crystal; space group; system; functional; remark; result
ZnSe(110) contacted by YSi; -; -; r2SCAN with HSE06 band edges; "this method failed a lab check: a barrier's change between two contacts on one III–V crystal; this method failed a lab check: a barrier's change between two nitrides or other such compounds on Si or Ge"; "Schottky barrier Φ_n 0.119 eV; Schottky barrier Φ_p 2.17 eV"
YBiHf2O8; P-1; -; DD-r2SCANH with spin-orbit coupling; -; calculated band-gap energy 4.01 eV
LuTaO4(11-1) on an InNbO4(11-1) substrate; -; -; r2SCAN+rVV10; -; "ideal work of separation 2.53 J/m²; shortest distance across the interface 1.97 angstrom; interface dipole 0.0431 eV"
Pnma CsPbBr3(010) on Fm-3m NiO(100); -; -; r2SCAN+rVV10 with HSE06 band edges; -; "valence-band offset (CsPbBr3 minus NiO) 0.391 eV; conduction-band offset (CsPbBr3 minus NiO) -2.57 eV"
NbN(100)/SnO monolayer contact; -; -; r2SCAN+rVV10; the sheet didn't stay whole; "work per unit area to rigidly separate the interface 1.28 J/m²; interlayer distance 2.80 angstrom; contact work function 3.16 eV; ΔE_vac on adding the sheet 0.389 eV"
P21212 Pd7Se4(100) on F-43m ZnS(100); -; -; r2SCAN+rVV10 with HSE06 band edges; this method failed a lab check: a barrier's change between two metals on one substrate; "Schottky barrier Φ_n 2.01 eV; Schottky barrier Φ_p 1.40 eV"
In0.1875Ga0.8125As0.6875Sb0.3125/Al0.5625Ga0.4375As0.4375Sb0.5625 heterojunction on InP(001); -; -; HSE06 with spin–orbit coupling; -; "conduction-band offset (Al0.5625Ga0.4375As0.4375Sb0.5625 minus In0.1875Ga0.8125As0.6875Sb0.3125) 0.799 eV; valence-band offset (In0.1875Ga0.8125As0.6875Sb0.3125 minus Al0.5625Ga0.4375As0.4375Sb0.5625) 0.0808 eV; calculated bandgap of In0.1875Ga0.8125As0.6875Sb0.3125 0.569 eV; calculated bandgap of Al0.5625Ga0.4375As0.4375Sb0.5625 1.45 eV"
PbS(100) on a cubic SrZrO3(100) substrate, lattice match 3; -; -; r2SCAN+rVV10; -; "ideal work of separation 0.744 J/m²; shortest distance across the interface 2.51 angstrom; interface dipole 0.491 eV"
Al0.4375Ga0.5625N/Al0.6875Ga0.3125N on AlN(10−10); -; -; HSE06 with spin–orbit coupling; this method failed a lab check: barrier for holes; valence-band offset (Al0.4375Ga0.5625N minus Al0.6875Ga0.3125N) 0.244 eV
Fm-3m Ir(100) on I4/mmm Ba2PbO4(001); -; -; r2SCAN+rVV10 with HSE06 band edges; this method failed a lab check: a barrier's change between two metals on one substrate; "Schottky barrier Φ_n -0.216 eV; Schottky barrier Φ_p 2.63 eV"
Sc5Si3(0001) on a PtSe2(0001) substrate; -; -; r2SCAN+rVV10; -; "ideal work of separation 2.58 J/m²; shortest distance across the interface 2.36 angstrom; contact potential V_c -2.44 eV"
Zr3P; I-4; (110) surface; r²SCAN; -; E_vac − E_F 3.17 eV
CaO(100) on a NaH(100) substrate; -; -; r2SCAN+rVV10; -; "ideal work of separation 1.03 J/m²; shortest distance across the interface 2.39 angstrom; interface dipole -0.279 eV"
MoO3(100) with a FeNi(100) overlayer; -; -; r2SCAN+rVV10 with HSE06 band edges; this method failed a lab check: a barrier's change between two metals on one substrate; "Schottky barrier Φ_n 0.259 eV; Schottky barrier Φ_p 2.94 eV"
LuRh2(100) on a SrO(100) substrate; -; -; r2SCAN+rVV10; -; "shortest distance across the interface 2.13 angstrom; interface dipole 2.09 eV"
Cr(110)/MoS2 monolayer contact; -; -; r2SCAN+rVV10; the sheet didn't stay whole; "work per unit area to rigidly separate the interface 2.05 J/m²; interlayer distance 2.09 angstrom; contact work function 5.12 eV; ΔE_vac on adding the sheet -0.184 eV"
CoMn3Ni2; P4/mmm; -; r²SCAN; -; in-plane strain for the best simple symmetry-conserving match to (001)-oriented MgAl2O4 1.2 %
Cd2SeTe(001) contacted by Al; -; -; r2SCAN with HSE06 band edges; "this method failed a lab check: a barrier's change between two contacts on one III–V crystal; this method failed a lab check: a barrier's change between two nitrides or other such compounds on Si or Ge"; "Schottky barrier Φ_n -0.0913 eV; Schottky barrier Φ_p 1.19 eV"
Pnma Cr3C2(001) on Fd-3m ZnAl2O4(110); -; -; r2SCAN+rVV10; -; "shortest distance across the interface 1.99 angstrom; interface dipole -0.104 eV"
LuNbO4(010) on a PtS(112) substrate, lattice match 2; -; -; r2SCAN+rVV10; -; "ideal work of separation 0.706 J/m²; shortest distance across the interface 2.12 angstrom; interface dipole -0.637 eV"
IrPtBe4; F222; partner: Cu(111); r2SCAN+rVV10; -; work of adhesion to Cu(111) (r2SCAN+rVV10) 4.05 J/m²
MgS(100) on ZnGa2S4(100); -; -; r2SCAN+rVV10 with HSE06 band edges; -; "valence-band offset (MgS minus ZnGa2S4) 2.32 eV; conduction-band offset (MgS minus ZnGa2S4) 2.58 eV"
CaS(100) on RbTmS2(10-11), lattice match 2; -; -; r2SCAN+rVV10 with HSE06 band edges; 4f levels left out; "valence-band offset (CaS minus RbTmS2) 0.752 eV; conduction-band offset (CaS minus RbTmS2) 0.965 eV"
Ca0.5Pb0.5TiO3/YAl0.25In0.75O3 on LSAT(001); -; -; a dielectric-dependent hybrid with spin–orbit coupling; -; "valence-band offset (Ca0.5Pb0.5TiO3 minus YAl0.25In0.75O3) 1.22 eV; calculated bandgap of Ca0.5Pb0.5TiO3 2.20 eV; calculated bandgap of YAl0.25In0.75O3 5.36 eV"